* Ag2TeSe2 (C2/m): r²SCAN+rVV10 colour CIELAB (L*) 74, colour CIELAB (a*) -2, colour CIELAB (b*) -4, colour CIELAB (C*) 4
* TiNbSn4 (I4/mcm): r2SCAN volume 23 Å³ per atom